Calculated properties

Compound, Space group, Case, Theory, Remark, Result
LaYMn2Ru2P4, C222, -, hybrid DFT (HSE06), -, density of states within about 0.4 eV of the Fermi level 0.339 states/eV per atom; shear modulus (Hill average) 102.1 GPa; Young's modulus (Hill average) 245.5 GPa; highest zone-centre vibration of the computed cell 466.0 cm⁻¹; energy of mixing from LaMnRuP2 and YMnRuP2 in the I-4m2 structure 15.12 meV/atom; Poisson's ratio (Hill average) 0.203
BaMg2AsSb, P3m1, -, hybrid DFT (HSE06), -, calculated smallest direct gap 1.573 eV
Sc2WC2, C2/c, -, MACE-MPA-0 (machine-learned potential), -, shear modulus (Hill average) 88.94 GPa; Young's modulus (Hill average) 225.7 GPa; Poisson's ratio (Hill average) 0.269; longitudinal speed of sound in a polycrystal 6.250 km/s; transverse speed of sound in a polycrystal 3.515 km/s; elastic Debye temperature 486.2 K
ordered Hf0.5Ti1.5Zr2N, Fmmm, -, DFT (r2SCAN), -, density of states within about 0.2 eV of the Fermi level 0.867 states/eV per atom
Tl2ZrCl4I2, C2/m, -, DFT (PBEsol), -, energy of formation -1.36 eV per atom
MgCo3Al2, P4/mmm, -, PET-OMat-S (machine-learned potential), -, lowest optical phonon at the zone centre (negative if imaginary) 149.4 cm⁻¹
SnBrI3, P21, at 4 GPa, rVV10, -, lattice constant a 6.665 Å; lattice constant b 6.554 Å; lattice constant c 7.952 Å; density 5.540 g/cm³; mean distance to the nearest neighbour 2.629 Å; shortest distance from Br to its first shell of neighbours 2.506 Å
Ta4Ga2CN, P-3m1, -, hybrid DFT (HSE06), doubtful: it includes the strain energy of another functional's geometry, energy of formation -0.66 eV per atom